Calculated properties

CoGa3 (space group P42/mnm)
functional: r²SCAN
pressure coefficient of the highest-frequency mode: 4.3 cm-1/GPa
mode Grüneisen parameter of the highest-frequency phonon: 1.46
lowest mode Grüneisen constant from 50 cm-1 upwards: -1.0
K: 112 GPa

CaLu2O4 (space group Pnma)
functional: r²SCAN
pressure coefficient of the highest-frequency mode: 3.9 cm-1/GPa
mode Grüneisen parameter of the highest-frequency phonon: 0.72
lowest mode Grüneisen constant from 50 cm-1 upwards: -0.5
K: 122 GPa

NaLaSe₂ (space group R3̄m, #166)
functional: r²SCAN+rVV10
pressure coefficient of the highest-frequency mode: 4.4 cm-1/GPa
mode Grüneisen parameter of the highest-frequency phonon: 0.88
lowest mode Grüneisen constant from 50 cm-1 upwards: 0.88
K: 37 GPa

MnHC₂O₃ (space group P2₁/c, #14)
functional: r²SCAN
pressure coefficient of the highest-frequency mode: -4.9 cm-1/GPa
mode Grüneisen parameter of the highest-frequency phonon: -0.06
lowest mode Grüneisen constant from 50 cm-1 upwards: -0.5
K: 47 GPa